Ba₂RhIrGe₂ (P4̄m2, no. 115)
functional: r2SCAN+rVV10
single-crystal elastic constant C11: 112 GPa
single-crystal elastic constant C12: 32.1 GPa
single-crystal elastic constant C13: 14.8 GPa
single-crystal elastic constant C33: 27.1 GPa
single-crystal elastic constant C44: 9.6 GPa
single-crystal elastic constant C66: 57.6 GPa

NaCl-type SnSb
functional: r2SCAN+rVV10
CIELAB lightness: 93
a* value: 0.00
yellowness (b*): -1
chroma in the CIE L*a*b* colour space: 1